DFT results

Q: What does r2SCAN+rVV10 give for Al10As4S9 [P63]?
A: The average volume per atom is 22.4 Å^3/atom.

Q: What does MPB, on r2SCAN with the gap of HSE06 give for rhombohedral BiAlO3 [R3c] (gap: HSE06)?
A: The minimum wavelength for anomalous GVD in a waveguide is 622 nm.

Task: estimate the r2SCAN meta-GGA result for Ba4 K1 Nb4 O24 Rb3 Ti4 [P3m1].
Answer: average volume per atom 13.6 Å^3/atom

Task: estimate the r2SCAN+U result for Ca1 Mo2 O4 [Pnma].
Answer: net magnetic moment μ 0.00 Bohr magnetons per atom